First-principles data

formula, space group, case, method, remark, surface energy [J/m2]
HgReCl6, P3112, (0001) slab, r²SCAN+rVV10, -, 0.10
Y2BC2H, Pnma, (110) surface, r2SCAN meta-GGA, -, 1.28
Cs2MgAu4, Pnma, (102) slab, r2SCAN meta-GGA, -, 0.30
CdZnGe2As4, I-4, (110) surface, r2SCAN meta-GGA, -, 0.63
MnFeB, P63mc, "(11-21) slab, spin-paired calculation", DFT (PBEsol), -, 3.43
Cs2BaTiSe5, Pnma, (031) slab, r²SCAN+rVV10, -, 0.28
Sn3Ge, Pmma, (012) surface, r2SCAN meta-GGA, perhaps lowered by a distortion, 0.68
Li2CuNbS4, I-4, (001) slab, r2SCAN meta-GGA, -, 0.32
Cd3InCr8AsSe3S12, Pm, (001) slab, r2SCAN meta-GGA, may be polar, 0.79
Mo2O3, Pbcn, (310) surface, r2SCAN meta-GGA, -, 2.35
ZrNbO3N, P21, (001) slab, r2SCAN meta-GGA, -, 1.48
ZnGe(NH3)2(S4)S2, I212121, (110) surface, r2SCAN meta-GGA, -, 0.15
Sr7Sc6ZrO18, R-3, (10-11) slab, r2SCAN meta-GGA, -, 1.09
Cs2KScF6, Fm-3m, (100) slab, r2SCAN meta-GGA, -, 0.40
Sc2Cr3O6(O2)3, P1, (001) surface, r2SCAN meta-GGA, -, 0.04
PCl5, P4/nmm, (201) slab, r²SCAN+rVV10, -, 0.17
Mg2FeO2(BO3), Pbam, (001) surface, r²SCAN+U, -, 1.28
zinc-blende BP, -, (111) slab, r2SCAN meta-GGA, may be polar, 2.73
CdPo, Pnnm, (120) slab, DFT (PBEsol), -, 0.19
Zn2SnGeP4, I-4, (100) slab, r2SCAN meta-GGA, -, 0.88
FrK2As, Fm-3m, (100) slab, r2SCAN meta-GGA, may be polar, 0.44
Nb8Mn12Be3Al, P2/m, (111) slab, r2SCAN meta-GGA, -, 2.40
SnGe, Pnnm, (210) slab, r2SCAN meta-GGA, -, 0.86
Hg3AsSe4Br, P63mc, (11-23) slab, r²SCAN+rVV10, -, 0.42